First-principles data

Compound	Symmetry	System	Method	Remark	Result
Pd5AuCu2	I4/mmm	-	hybrid DFT (HSE06)	-	enthalpy of formation -0.13 eV per atom
Zr3S	I-4	(110) facet, t_film = 15.2 Å	hybrid DFT (HSE06)	-	calculated E_gap 0.00 eV
Mg2Zn2Se3Te	Cm	-	mBJ	-	calculated largest energy gap near the Fermi level 2.704 eV; calculated electronic gap between occupied and empty levels 2.704 eV
TiCoNiZn	I-4m2	Cu_Co, on 1 of 8 sublattice sites	DFT (PBEsol)	-	average DOS within approximately ±0.4 eV of the Fermi level 0.595 states/eV per atom
W2Co3CuNi2	C2	-	DFT (PBEsol)	-	average volume per atom 11.7 Å³/atom
ScHfIrCo	F-43m	neutral He interstitial, 32-atom cell	optPBE-vdW	-	average DOS within approximately ±0.4 eV of the Fermi level 0.626 states/eV per atom; spin polarisation in the vicinity of the Fermi level 3.33 %; total spin moment per cell 6.318 μ_B; highest spin moment of any atom 1.027 μ_B
Hg2SiTe4	I-42m	(101) facet, t_film = 16.7 Å	DFT (r2SCAN)	-	electron affinity 4.15 eV
ScInCrF6	C2	(100) facet, t_film = 5.8 Å	DFT (r2SCAN)	-	calculated E_gap 2.18 eV
PbCd3Se2Te2	Amm2	(010) facet, t_film = 5.0 Å	HSEsol	-	electron affinity 4.07 eV
Zn6S3Se2Te	Cm	Cl_S (site 2 of 3), on 1 of 9 sublattice sites	DFT (r2SCAN)	-	substitution energy E_sub 1.72 eV
Ag3Sn	I4/mmm	V_Ag⁰ (site 1 of 2), periodic cell with 32 atoms	DFT (r2SCAN)	-	mean outward relaxation of the nearest neighbours around the defect -0.034 Å; largest host-atom relaxation distance 0.042 Å
Au5Ag6Ga	-	(001)-oriented film, approximately 12 Å in thickness, {110}-oriented with respect to the parent tetragonal axes	DFT (PBEsol)	-	workfunction 4.75 eV
Y2Pt4InGa	P-3m1	(10-10) facet, t_film = 7.7 Å	PET-OMAD-S (machine-learned potential)	-	γ_surf 1.72 J/m2
CdHg2SeTe2	Cmc21	(100) facet, t_film = 6.7 Å	DFT-LDA	doubtful: it includes the strain energy of another functional's geometry	γ_surf 0.31 J/m2
Mn4GaC2As	P-6m2	(11-20) surface, 4.4 Å film	DFT (r2SCAN)	doubtful: it includes the strain energy of another functional's geometry	γ_surf 1.57 J/m2
Bi3Se4	R-3m	-	r2SCAN+rVV10	-	average DOS within approximately ±0.4 eV of the Fermi level 0.355 states/eV per atom
MnFe2Rh9	P4/mmm	V_Rh⁰ (site 1 of 4), 48-site supercell, all Δμ = 0 relative to the elemental phases	PET-OMat-S (machine-learned potential)	not the ground state	formation energy E_f 1.90 eV
PtNi2Ag3O6	C2/m	(010) facet, t_film = 13.5 Å	DFT (PBEsol)	-	γ_surf 0.93 J/m2
Ag3AuSn2Ti2Te8	C2	-	PET-MAD-S 1.6 (machine-learned potential)	-	enthalpy of formation -0.29 eV per atom
HfTi4N5	I4/mmm	(110) surface, 8.6 Å film	hybrid DFT (HSE06)	-	calculated E_gap 0.00 eV
BeZnS2	I-42d	-	r2SCAN+D3(BJ)	doubtful: it includes the strain energy of another functional's geometry	enthalpy of formation -1.13 eV per atom
MgCu2SnTe4	P-42m	Sb_Te, on 1 of 16 sublattice sites	DFT (PBEsol)	-	substitution energy E_sub 1.02 eV
Cd3SnTe4	I-42m	Cd_Sn⁰, 32-site supercell, all Δμ = 0 relative to the elemental phases	vdW-DF2	-	formation energy E_f -0.59 eV
TiAl3-type VPt3	-	Li_Pt (site 2 of 2), on 1 of 24 sublattice sites	HSE12s	-	average DOS within approximately ±0.4 eV of the Fermi level 0.547 states/eV per atom; spin polarisation in the vicinity of the Fermi level 23.25 %; total spin moment per cell 12.15 μ_B; highest spin moment of any atom 2.095 μ_B